Computed values

[DFT-r2SCAN] GeTe [R3m], polar rhombohedral structure, in hydrostatic tension: separation of the germanium–tellurium neighbours most extended by the load under a mean linear strain of 0% = 3.297 Å, separation of the germanium–tellurium neighbours most extended by the load under a mean linear strain of 0.8% = 3.352 Å, separation of the germanium–tellurium neighbours most extended by the load under a mean linear strain of 2% = 3.439 Å, separation of the germanium–tellurium neighbours most extended by the load under a mean linear strain of 3% = 3.521 Å, separation of the germanium–tellurium neighbours most extended by the load under a mean linear strain of 3.5% = 3.564 Å, separation of the germanium–tellurium neighbours most extended by the load under a mean linear strain of 4% = 3.610 Å